formula & symmetry & theory & hole eff. mass (directional harmonic avg.) [m0] & arithmetic mean of the Voigt and Reuss shear moduli [GPa] & modulus of elasticity (Hill average) [GPa] & Hill-averaged Poisson ratio & vL (polycrystal) [km/s] \\
\hline
monoclinic Li7InO4 & C2/m, monoclinic & PBE & 3.123 & 10.58 & 29.18 & 0.379 & 4.766 \\
monoclinic Hf2SiGeO8 & P2/m, monoclinic & PBEsol & 1.681 & 124.5 & 318.6 & 0.280 & 7.266 \\